Calculated properties

## PrNi2Sb2 in I4/mmm
DFT-r2SCAN results
DOS at E$_F$ with SOC: 0.36 per eV per atom

## Ag$_6$ZnAl in P4/mmm
DFT-r2SCAN results
reflectivity at 450 nm: 66 %
reflectivity at 550 nm: 78 %
reflectivity at 633 nm: 78 %
reflectivity at 650 nm: 81 %

## double perovskite Sr$_2$CdTeO$_6$
DFT-r2SCAN results
oxygen 2p occupation number per atom: 5.2
barycentre of the filled part of the O 2p band referenced to the valence band edge E$_v$: -1.77 eV

## Zr3GeO8 in I-42m
GW (G₀W₀@r²SCAN) results
calculated smallest direct gap: 6.36 eV
quasiparticle weight at the valence band maximum: 0.77
CBM quasiparticle weight Z: 0.81
calculated energy gap including spin-orbit interaction: 6.15 eV
calculated minimum direct band gap with spin-orbit coupling: 6.34 eV

## BaLaSe$_2$ in P6$_3$/mmc
r²SCAN+rVV10 results
reflectivity at 450 nm: 12 %
reflectivity at 550 nm: 10 %
reflectivity at 633 nm: 12 %
reflectivity at 650 nm: 13 %

## CrMnFe2 in F-43m
DFT-r2SCAN results
average Bader volume per Cr atom: 11.7 Å3
average Bader volume per Mn atom: 12.2 Å3
average Bader volume per Fe atom: 12.8 Å3

## Ti$_5$Co$_4$Ag in P4/mmm
DFT-r2SCAN results
average interband ε₂ between 800 and 2500 nm: 28

## ScZrGa$_4$ in Immm
DFT-r2SCAN results
(ρλ)_max (worst transport axis): 30.0 ×10⁻¹⁶ Ω m²

## K2Fe(AsO4)2 in P-3
r²SCAN+U results
electron effective mass m$_n$* (density of states): 19 m_e
effective DOS N$_c$ (T = 300 K): 2.1e+21 cm⁻³
CB1–CB2 separation within the CBM spin channel: 1.70 eV
DOS effective mass m*$_{DOS}$ (holes): 19 m_e
effective density of states for holes at T = 300 K: 2.1e+21 cm⁻³
ΔE to next VB (same spin): 0.22 eV

## HfNiRhIn in F-43m
DFT-r2SCAN results
average Bader charge of Hf: 1.65 e
average Bader charge of Ni: -0.60 e
average Bader charge of Rh: -1.31 e
average Bader charge of In: 0.27 e

## Sc4Ag2ZnAl in R-3m
DFT-r2SCAN results
shear elastic modulus: 35.4 GPa
elastic modulus (E): 93.2 GPa
Poisson's ratio (μ): 0.32
density: 5.17 g/cm3
bulk modulus −V(∂P/∂V): 85.3 GPa
Ranganathan–Ostoja-Starzewski anisotropy index: 2.5

## Y$_2$W$_4$Ni$_3$C$_3$ in C2/c
DFT-r2SCAN results
formation energy: -0.20 eV per atom

## KGdMnTe3 in Cmcm
DFT-r2SCAN results
Curie–Weiss θ: -100 K

## Ca4Hg3Sb in I4/mmm
DFT-r2SCAN results
real part of the dielectric function at 633 nm: -9.5
ε$_2$ at 633 nm: 14

## NbZn$_4$ in Imma
DFT-r2SCAN results
niobium electric field gradient (V$_{zz}$): -5.42 ×10²¹ V/m²
(V$_{xx}$ − V$_{yy}$)/V$_{zz}$ at the Nb site: 0.10
magnitude of C$_Q$(Nb): 41.9 MHz
highest nuclear quadrupole resonance frequency of niobium: 6.98 MHz

## SrNi$_9$Zn$_4$ in I4/mcm
DFT-r2SCAN results
volume per atom: 13.1 Å3/atom